Calculations on ScCrB2 (space group No. 194) with PBE yield a net magnetic moment of 0.00 μB/atom.